amorphous InGaZnO4 with 6.9 OH per nm², surface Zn atom (bonded to 4 O, and to O of the adsorbate; 2.5 Å below the adsorbate-free surface's top heavy atom) beside reacted CO2 (turned into CHO3 (with OH from the slab, on In and Zn)), coverage 0.86 per nm² by PBEsol ΔSCF on r2SCAN+rVV10 geometries (remark: its lab check passed, but had no case like this; one small patch, and a learned potential made the glass; the surface is metastable, as it has a lower form; its calibration, in a metal, may not carry over; other products may be lower) => Zn 2p3/2 core ionization energy (relative to the vacuum level of the surface with no adsorbate, calibrated using one experimental peak) 1025.89 eV